Calculated properties

r2SCAN+rVV10 predicts that a parallel bilayer of InSe in AbbA AbbA stacking (under a vertical pressure of 8 GPa, sites lettered from the bottom, anions in capitals) (remark: not checked against measurements) has an energy (enthalpy) relative to AbbA BccB stacking of 593.60 meV per unit cell and a d_int (distance between the layers' facing atomic planes) of 3.181 Å.